First-principles data

Within r²SCAN, TaLi₅O₅ (space group C2/m) is found to have a B0 of 110 GPa.
calcium hexafluorosilicate (CaSiF₆) (space group Fm3̄m) was studied in r²SCAN, where its B0 equals 70 GPa.
Within r²SCAN, Ti2As (space group I4/mmm) is found to have a B0 of 144 GPa.
norbergite-type Fe₃BO₆ was studied in r2SCAN+U, where its B0 equals 197 GPa.
Within r2SCAN+rVV10, tantalum pentafluoride (TaF₅) (space group I4/m) is found to have a B0 of 35 GPa.
Within GGA-PBE, GaPd₂Y (space group Pnma) is found to have a B0 of 109 GPa.
Within r²SCAN, Ru₂AmP₂ (space group I4/mmm) is found to have a B0 of 96 GPa.
Pd2HgSn3 (space group R3m) was studied in r²SCAN, where its B0 equals 87 GPa.
HgKF₃ (space group Pnma) was studied in r2SCAN+rVV10, where its B0 equals 55 GPa.
Be₂Ni₄Ta₃Si₂ (space group Immm) was studied in GGA-PBE, where its B0 equals 203 GPa.
Within r²SCAN, Pr5Pt3Au (space group P63/mcm) is found to have a B0 of 73 GPa.
Within GGA-PBE, Ir₂CeB₂ (space group Fddd) is found to have a B0 of 190 GPa.
Within r²SCAN, Sc2MgGe2 (space group P4/mbm) is found to have a B0 of 86 GPa.
PbPdO2 (space group Imma) was studied in r²SCAN, where its B0 equals 96 GPa.
Ir9Cu (space group R-3m) was studied in GGA-PBE, where its B0 equals 320 GPa.
Within r2SCAN+rVV10, cubic BaCl2 (space group Fm-3m) is found to have a B0 of 34 GPa. Measurements on BaCl2 (Pnma) find a bulk modulus of 47.2 GPa.
NaSnN (space group P63mc) was studied in r²SCAN, where its B0 equals 58 GPa.
Ta₄HoC₅ (space group R3̄m) was studied in GGA-PBE, where its B0 equals 276 GPa.
ZrCoGeO (space group P4/nmm) was studied in r²SCAN, where its B0 equals 167 GPa.
Within GGA-PBE, Ga₂TaZr₄C₃ (space group R3m) is found to have a B0 of 149 GPa.
OsNiLa₂I (space group P6̄m2) was studied in r²SCAN, where its B0 equals 59 GPa.
Within GGA-PBE, BeNiAlN2 (space group R3m) is found to have a B0 of 160 GPa.
Al₃RhMn₆ (space group R3̄m) was studied in r²SCAN, where its B0 equals 105 GPa.
Ag₃Ti₄Zr₂ (space group I4/mmm) was studied in r²SCAN, where its B0 equals 114 GPa.